Simulation summary

With DFT-r2SCAN, we obtain for the (100) surface of BAl2P2As [Imm2] (3.7 Å film) an electron affinity of 3.80 eV.
With DFT-HSE06, we obtain for a (110)-cut slab of SiO2 (~11 Å thick, outermost O replaced by Se) an electron affinity of 3.49 eV.
Calculations on the (110) face of BaZnF4 (barium zinc fluoride) [Cmc21] (film thickness 8.0 Å) with RPBE yield an electron affinity of 0.66 eV.
Calculations on a sheet of Sb2SeTe2 [R3m] (3 layers) with HSEsol (remark: doubtful) yield an electron affinity of 5.36 eV.